Simulation summary

We ran PBEsol on r2SCAN geometries on dissolved Mn in TaC (Fm-3m) (rich limits set by the pure elements or spontaneous vacancies, ignoring other compounds) (remark: the same calculation in r2SCAN missed its lab check) and found that its equilibrium activation energy of diffusion by C vacancies, from its most stable site (Ta-rich) is 4.86 eV and its equilibrium activation energy of diffusion by C vacancies, from its most stable site (C-rich) is 6.14 eV.